DFT results

- Li2BiPaO6 (R-3): r2SCAN meta-GGA energy above hull (E_hull) 25 meV/atom, cohesive energy of the solid 5.24 eV per atom, ρ 7.30 g/cm3, SOC-corrected formation energy -2.319 eV per atom
- tetragonal TiTa2Ru5B2 (P4/mbm): r2SCAN meta-GGA titanium 3d density of states at the Fermi energy per eV per titanium atom 0.18, tantalum 5d density of states at the Fermi energy per eV per tantalum atom 0.32, ruthenium 4d density of states at the Fermi energy per eV per ruthenium atom 0.19, boron 2p density of states at the Fermi energy per eV per boron atom 0.077
- monoclinic Ca3Zn2Sn7 (P2/m): r2SCAN meta-GGA calcium 3d density of states at the Fermi energy per eV per calcium atom 0.27, zinc 3d density of states at the Fermi energy per eV per zinc atom 0.012, tin 5s density of states at the Fermi energy per eV per tin atom 0.064, tin 5p density of states at the Fermi energy per eV per tin atom 0.37
- tetragonal CaPd2InGa (P4/nmm): r2SCAN meta-GGA spectral width of the hyperbolic regime 0.00 eV, average interband dielectric loss factor ε″ over the 800–2500 nm band 38
- CaCuAl4 (Cmcm): r2SCAN meta-GGA electric field gradient V_zz at Ca 1.85 ×10²¹ V/m², η of the EFG at Ca 0.04, modulus of the calcium nuclear quadrupole coupling e²Qq/h 1.82 MHz, highest zero-field quadrupole resonance frequency of the Ca nuclei 0.391 MHz, electric field gradient V_zz at Cu 0.77 ×10²¹ V/m², η of the EFG at Cu 0.64
- monoclinic LiLa2PtO6 (P21/c): r2SCAN meta-GGA average Li Bader charge 0.91 e, average La Bader charge 2.17 e, average Pt Bader charge 1.71 e, average O Bader charge -1.16 e
- tetragonal Ca2MnPd5Cu2 (P4/mbm): r2SCAN meta-GGA calcium 3d density of states at the Fermi energy per eV per calcium atom 0.15, manganese 3d density of states at the Fermi energy per eV per manganese atom 0.13, palladium 4d density of states at the Fermi energy per eV per palladium atom 0.12, copper 3d density of states at the Fermi energy per eV per copper atom 0.069
- LuNi2B2 (C2/c): r2SCAN meta-GGA Lu 5d orbital occupancy per atom 2.1, barycentre of the filled part of the Lu 5d band referenced to the Fermi energy -3.43 eV, Lu 4f orbital occupancy per atom 14, barycentre of the filled part of the Lu 4f band referenced to the Fermi energy -4.80 eV, Ni 3d orbital occupancy per atom 8.7, barycentre of the filled part of the Ni 3d band referenced to the Fermi energy -2.84 eV